Mg5S4Se in #160 by LDA -> electron effective mass m* 0.23 m₀
InGa3O6 in R3 by mBJ -> electron effective mass m* 0.29 m₀
PZT 50/50 in #25 by GGA-PBE (remark: doubtful) -> electron effective mass m* 1.15 m₀
CsNbWO6 in Imma, +4.5% biaxial strain in the (100) plane, other dimensions held by GGA-PBEsol -> electron effective mass m* 0.87 m₀
wurtzite silicon carbide, uniaxial [0001] strain of -0.5% by LDA -> electron effective mass m* 0.35 m₀ [experimental value: unstrained SiC (α, P63mc): electron mass 0.6 m_e (averaged effective mass)]
CrPO5 in #85 by vdW-DF-cx -> electron effective mass m* 2.69 m₀
Janus SnSSe, (0001) biaxial strain, ε = +1.5% by MS2 -> electron effective mass m* 0.34 m₀
SrBiCuS3 (strontium bismuth copper sulfide) in #63 by GGA-PBEsol (remark: doubtful) -> electron effective mass m* 0.39 m₀
WMo3Se2Te6 in #8, uniaxial [010] strain of -1% by rev-vdW-DF2 (remark: doubtful) -> electron effective mass m* 0.53 m₀
Ba3Ti2SnO9 (barium titanium tin oxide) in #65 by r²SCAN -> electron effective mass m* 2.18 m₀
Sn2SSe, atomically thin sheet, in the Ge2SSe lattice by GGA-PBEsol (remark: doubtful) -> electron effective mass m* 1.42 m₀
BaCaTi2O6 (barium calcium titanium oxide) in #225 by r2SCAN+SOC (remark: doubtful: the result may have an error that comes from the set-up or the analysis) -> electron effective mass m* 0.63 m₀